Calculated properties

- ordered HgS₀.₅Se₀.₅ (Amm2), at the lattice parameters of Pb₂SSe: rev-vdW-DF2 mean Fermi velocity 2.808 10⁵ m/s
- SnBi (Fm3̄m): PBEsol (remark: doubtful) mean Fermi velocity 13.17 10⁵ m/s